Calculated properties

DFT (r2SCAN) run on Cu2SnTe3 (space group Imm2) finished: density = 6.06 g/cm3, energy relative to competing phases = 14 meV atom⁻¹, cohesive energy of the solid = 3.15 eV/atom, density of states at the Fermi level = 0.07 per eV per atom; vs observed: Cu2SnTe3 (phase not stated): density = 6.31 g/cm³ (X-ray)
r²SCAN+rVV10 run on Tl2P2S6 (space group Immm) finished: density = 4.54 g/cm3, energy relative to competing phases = -46 meV atom⁻¹, cohesive energy of the solid = 3.44 eV/atom
r²SCAN+rVV10 run on ThGeBi (space group I4/mmm) finished: density = 10.23 g/cm3, energy relative to competing phases = 120 meV atom⁻¹, cohesive energy of the solid = 4.92 eV/atom, density of states at the Fermi level = 0.56 per eV per atom
r²SCAN+U run on Mn₁₆O₃₁ (space group Fmm2) finished: density = 5.09 g/cm3, energy relative to competing phases = 36 meV atom⁻¹
DFT (PBE) run on Li₃BO₃ (space group R3m) finished: density = 2.09 g/cm3, energy relative to competing phases = 28 meV atom⁻¹, cohesive energy of the solid = 5.15 eV/atom
DFT (r2SCAN) run on KZnP (space group P63/mmc) finished: density = 3.12 g/cm3, energy relative to competing phases = -106 meV atom⁻¹
DFT (r2SCAN) run on Li4ScSbO6 (space group C2) finished: density = 4.13 g/cm3, energy relative to competing phases = 8 meV atom⁻¹, cohesive energy of the solid = 4.92 eV/atom
r²SCAN+U run on MnNa₃O₄ (space group Pmn2₁) finished: density = 2.68 g/cm3, energy relative to competing phases = 1 meV atom⁻¹